Calculated properties

| Compound | Space group | Case | Method | Remark | Result |
|---|---|---|---|---|---|
| formation of cyclo[CCCHCHCCHCHCH]* and H* from cyclo[CCCH2CHCCHCHCH]* on the Rh(100) facet | - | - | rev-vdW-DF2 | not checked against measurements | reaction energy for separately adsorbed reactants and products 0.09 eV |
| Cu3Al | Pmmn | free-standing 0.49 nm diameter [010] nanowire, stoichiometry Al2Cu6, 8 atoms per cell along the wire, b longer than a | RPBE on rescaled r2SCAN geometries | run without spin, though it may be magnetic | Fermi-level DOS per atom 0.600 states/(eV atom) |
| aqueous [Zr(C5HF6O2)(OH)3(H2O)] complex | - | distorted octahedral, singlet, ligand bound by 2 carbonyl O; ligand, in any protonation state: hexafluoroacetylacetonate | B3LYP-D4/C-PCM with no outer waters | - | shortest bond length from Zr to the ligand's carbonyl O 2.239 Å; longest bond length from Zr to the ligand's carbonyl O 2.249 Å; length of the shortest Zr–OH bond 1.982 angstrom; maximum Zr–OH bond distance 2.001 angstrom; Zr–Ow bond distance 2.341 angstrom |
| 4H-SiC | - | complex formed by magnesium substituting for silicon and a native carbon interstitial, k-type Si site, M = 0 μB (q = +2), M = 1 μB (q = +1), metastable structure at q = +1 | HISS | the same atoms are lower as another defect; this method missed its lab check | (+2/+1) double donor level above the valence band 1.23 eV; (+2/+1) double donor level below the conduction band 2.45 eV |
| amorphous In-Ga-Zn oxide (In:Ga:Zn = 5:1:6) | - | O atom (bonded to 2 In, 1 Ga and 1 Zn; 2.40 Å from the defect) at an O vacancy holding one H (charge -1; as H on metal; the missing O was bonded to 3 In and 1 Ga; nearest metals In at 2.2 Å, In at 2.6 Å, Ga at 2.7 Å, In at 2.8 Å and In at 3.3 Å) | HSE06 on r2SCAN geometries | such values missed their lab check; a learned potential made the glass; it may ionize in a larger cell; metals trap two of the electrons, and in HSE06 such forms are almost never as stable as charge +1 | NQCC C_Q for ¹⁷O -3.59 MHz |
| amorphous In-Ga-O with In:Ga = 1:1 | - | O atom (of those within 4 Å) whose 1s level changes most at an O vacancy (charge +2) | r2SCAN with half a core hole | such values missed their lab check; a learned potential made the glass; some sites aren't minima in HSE06; some sites include a lasting rearrangement of the glass | O K-edge XANES centroid energy (max. of 38 sites, range 528–548 eV, broadening 1 eV, calibrated to the expt. ZnO peak) 539.51 eV; O K-edge centroid scatter (1σ, 38 sites) 0.35 eV; centroid of the O K-edge X-ray absorption spectrum from 528 to 548 eV, broadened by 1 eV, aligned to the experimental peak of ZnO and averaged over the 10 O sites coordinated by 2 In and 1 Ga 538.59 eV; centroid of the O K-edge X-ray absorption spectrum from 528 to 548 eV, broadened by 1 eV, aligned to the experimental peak of ZnO and averaged over the 3 O sites coordinated by 2 In and 2 Ga 538.82 eV; O K-edge XAS centroid (528–548 eV, 1 eV broadening, calibrated to the measured ZnO peak, averaged over the 3 O sites bonded to 3 In) 538.50 eV; centroid of the O K-edge X-ray absorption spectrum from 528 to 548 eV, broadened by 1 eV, aligned to the experimental peak of ZnO and averaged over the 9 O sites coordinated by 3 In and 1 Ga 538.48 eV |
| B_Ni in a-Ni50Zr50 | - | mean across local environments, one per site | DFT (r2SCAN) | not checked against measurements; a learned potential made the glass; only 2 sites gave a value | substitution energy with bulk B and bulk Ni as reference states 0.01 eV |
| Zn(C2H5)2Cl adsorbed on W(110) | - | - | RPBE//rev-vdW-DF2 | the same calculation in rev-vdW-DF2 missed its lab check; a bond is so stretched that an adsorbate may be little more than its pieces; some starts fell apart, so it may be short-lived | ΔEf [Zn(s), CH4(g), HCl(g), H2(g) reference] 2.96 eV |